cubic tristrontium tungstate (Sr3WO6) (space group Fm-3m) by r²SCAN with the gap of HSE06, with independent particles => largest principal refractive index at 450 nm 2.08
orthorhombic SrNb6O16 (space group Amm2) by r²SCAN with the gap of HSE06, with independent particles => largest principal refractive index at 450 nm 2.71